With MACE-MPA-0 (machine-learned potential), we obtain for Ba$_{2}$Bi$_{2}$Se$_{7}$ (Imma) (remark: without LO-TO splitting) a highest-frequency Γ mode without LO–TO splitting of 163 cm-1. Calculations on LaCuGe (P$\bar{6}$m2) ((0001) in-plane biaxial strain of +1.5%) with vdW-DF3-opt1 (remark: without LO-TO splitting) yield a highest-frequency Γ mode without LO–TO splitting of 207 cm-1. With PET-MAD-S 1.6 (machine-learned potential), we obtain for Sn$_{7}$Si$_{5}$ (Pm) (remark: without LO-TO splitting) a highest-frequency Γ mode without LO–TO splitting of 447 cm-1. With PET-OMat-S (machine-learned potential), we obtain for MnAlBSnO6 (R3) (remark: without LO-TO splitting) a highest-frequency Γ mode without LO–TO splitting of 1035 cm-1.